crystal, symmetry, functional, result
Pb3PoO4Br2, "Amm2, orthorhombic", r2SCAN shifted to the HSE06 gap, onset of direct absorption at 1 per μm 3.07 eV; calculated onset above band gap 0.51 eV; onset of direct absorption at 10 per μm 4.04 eV; direct absorption at 589 nm 0.00 per μm; efficiency of an ideal solar cell 0.5 μm thick by direct absorption 3.2 %
BaCoAs2, "Fmm2, orthorhombic", r2SCAN, "electrons per atom (filled shells, Ba 5p) 6.0; band centre from the Fermi level (filled shells, Ba 5p) -13.69 eV; electrons per atom (filled shells, Co 3d) 7.9; band centre from the Fermi level (filled shells, Co 3d) -2.18 eV; electrons per atom (filled shells, As 4s) 1.7; band centre from the Fermi level (filled shells, As 4s) -11.02 eV"
Cu2Ag3Au8, "P2/m, monoclinic", r2SCAN, plasma frequency 6.55 eV; rms Fermi velocity 10.5 ×10⁵ m/s; resistivity times mean free path 12.7 ×10⁻¹⁶ Ω m²; lowest plasma frequency 5.94 eV; highest plasma frequency 7.09 eV; resistivity times mean free path along best axis 11.3 ×10⁻¹⁶ Ω m²
Sr4LaFe4CrO15, "Cm, monoclinic", r2SCAN+U, mean Bader charge (Sr) 1.63 e; mean Bader charge (La) 2.19 e; mean Bader charge (Fe) 1.93 e; mean Bader charge (Cr) 2.14 e; mean Bader charge (O) -1.24 e
Ba2Ca2Sb2O, "I4/mmm, tetragonal", r2SCAN+rVV10 shifted to the HSE06 gap, refractive index at 589 nm (across c) 3.07; refractive index at 589 nm (along c) 3.16
Bi2FeF8, "C2/m, monoclinic", r2SCAN+U, energy of formation -2.58 eV/atom
SrSn2Bi2, "P21/m, monoclinic", r2SCAN+rVV10, colour CIELAB (L*) 84; colour CIELAB (a*) 2; colour CIELAB (b*) -1; colour CIELAB (C*) 2
SrCaAgZn, "Amm2, orthorhombic", r2SCAN, calculated band gap 0.00 eV
BiSc6S3, "P21/m, monoclinic", r2SCAN, energy of formation -1.38 eV/atom
K2SnCl4F2, "C2/m, monoclinic", r2SCAN+rVV10, "electrons per atom (filled shells, K 3p) 6.0; band centre from the valence band top (filled shells, K 3p) -11.12 eV; electrons per atom (filled shells, Sn 5s) 0.9; band centre from the valence band top (filled shells, Sn 5s) -7.01 eV; electrons per atom (filled shells, Sn 5p) 1.0; band centre from the valence band top (filled shells, Sn 5p) -3.44 eV"
KCo(SO4)2, "P-1, triclinic", HSE06, sizes of the largest moments within atomic spheres (Co) 3.14 μB
La3NbSb5, "P63/mcm, hexagonal", r2SCAN+rVV10, field gradient Vzz (La) -2.20 ×10²¹ V/m²; field gradient's asymmetry (La) 0.14; quadrupole coupling size (La) 11.0 MHz; highest NQR line (La) 2.35 MHz; field gradient Vzz (Nb) -8.48 ×10²¹ V/m²; field gradient's asymmetry (Nb) 0.00